Sr$_{4}$AgGa$_{3}$ (space group Pmm2) / r²SCAN / Ag–Ga nearest-neighbor distance: 2.62 angstrom / d$_{NN}$(Ga–Ga): 2.64 angstrom / Sr–Ga nearest-neighbor distance: 3.33 angstrom / Sr–Ag nearest-neighbor distance: 3.36 angstrom
Ca$_{2}$AgAu$_{4}$Sn$_{3}$ (space group P$\bar{4}$m2) / r²SCAN / Au–Sn nearest-neighbor distance: 2.61 angstrom / Ag–Au nearest-neighbor distance: 2.75 angstrom / Ca–Sn nearest-neighbor distance: 3.48 angstrom
CsHgAsO4 (space group P-1) / r²SCAN / As–O nearest-neighbor distance: 1.67 angstrom / Hg–O nearest-neighbor distance: 2.09 angstrom / Cs–O nearest-neighbor distance: 3.10 angstrom
BaVN3 (space group Cmcm) / r²SCAN / d$_{NN}$(N–N): 1.33 angstrom / V–N nearest-neighbor distance: 1.81 angstrom / Ba–N nearest-neighbor distance: 2.85 angstrom
Al$_{2}$B$_{24}$C (space group Pnn2) / r²SCAN / B–C nearest-neighbor distance: 1.64 angstrom / d$_{NN}$(B–B): 1.67 angstrom / Al–B nearest-neighbor distance: 2.08 angstrom / Al–C nearest-neighbor distance: 2.17 angstrom
Cs2EuSnCl6 (space group Fm-3m) / r²SCAN+rVV10 / Sn–Cl nearest-neighbor distance: 2.78 angstrom / Eu–Cl nearest-neighbor distance: 2.79 angstrom / Cs–Cl nearest-neighbor distance: 3.94 angstrom
Mo2Rh2Pt5 (space group C2/m) / r²SCAN / Rh–Pt nearest-neighbor distance: 2.70 angstrom / d$_{NN}$(Pt–Pt): 2.71 angstrom / Mo–Pt nearest-neighbor distance: 2.72 angstrom
LaCuMnSe3 (space group P21/m) / r²SCAN / Cu–Se nearest-neighbor distance: 2.46 angstrom / Mn–Se nearest-neighbor distance: 2.65 angstrom / La–Se nearest-neighbor distance: 3.01 angstrom
HfP$_{2}$O$_{7}$ (space group P2$_{1}$/c) / r²SCAN / P–O nearest-neighbor distance: 1.51 angstrom / Hf–O nearest-neighbor distance: 2.04 angstrom
Li$_{10}$ZnP$_{4}$S$_{16}$ (space group P1) / r²SCAN / P–S nearest-neighbor distance: 2.00 angstrom / Zn–S nearest-neighbor distance: 2.32 angstrom / Li–S nearest-neighbor distance: 2.37 angstrom
OsCd$_{2}$H$_{6}$ (space group Fm$\bar{3}$m) / r²SCAN / Os–H nearest-neighbor distance: 1.69 angstrom / Cd–H nearest-neighbor distance: 2.45 angstrom
Ca$_{2}$Cu$_{3}$P$_{4}$ (space group Ibam) / r²SCAN / d$_{NN}$(P–P): 2.24 angstrom / Cu–P nearest-neighbor distance: 2.35 angstrom / Ca–P nearest-neighbor distance: 2.97 angstrom
BaSn(SO$_{4}$)$_{2}$ (space group P$\bar{3}$) / r²SCAN / S–O nearest-neighbor distance: 1.48 angstrom / Sn–O nearest-neighbor distance: 2.47 angstrom / Ba–O nearest-neighbor distance: 2.92 angstrom
PaOSeI (space group R3m) / r²SCAN+rVV10 / Pa–O nearest-neighbor distance: 2.25 angstrom / Pa–Se nearest-neighbor distance: 2.88 angstrom / O–I nearest-neighbor distance: 3.18 angstrom
Pd$_{2}$AgGa$_{8}$ (space group C2/m) / r²SCAN / Pd–Ga nearest-neighbor distance: 2.46 angstrom / d$_{NN}$(Ga–Ga): 2.62 angstrom / Ag–Ga nearest-neighbor distance: 2.71 angstrom
Co3RhTe8 (space group C2/m) / r²SCAN+rVV10 / Co–Te nearest-neighbor distance: 2.54 angstrom / Rh–Te nearest-neighbor distance: 2.62 angstrom